Formula & Symmetry & System & Functional & Remark & Result & experiment \\
\hline
orthorhombic MnNi5 & Cmmm & - & HSE06 hybrid DFT & - & atomic volume 12 Å3/atom & - \\
tetragonal ZnGa2Te4 & P-42m & - & DFT (PBEsol) & - & lowest zone-centre optic mode frequency (negative when imaginary) 52.67 cm⁻¹ & - \\
MgZnSe2 & P-4m2 & at 3 GPa & WC & - & atomic volume 23 Å3/atom & - \\
trigonal ordered In0.5Ga0.5P0.5As0.5 & P3m1 & (10-10) biaxial strain, ε_∥ = +1.6%, ε_⊥ = 0 & r2SCANh & - & calculated band-gap energy 0.7 eV & - \\
CdGePBi & I212121 & - & BEEF-vdW & - & formation energy 0.1 eV/atom & - \\
cubic HfSiO4 & F-43m & - & r2SCAN0 & - & calculated band-gap energy 7.4 eV & HfSiO4 (amorphous): band gap = 6.0 eV \\
orthorhombic SrZnC2N4 & Cmcm & - & DFT (PBEsol) & - & formation energy -0.5 eV/atom & - \\
trigonal ordered Mg1.5Hg0.5MnS3 & P3m1 & - & PET-OMat-S (machine-learned potential) & not the ground state & formation energy -0.9 eV/atom & - \\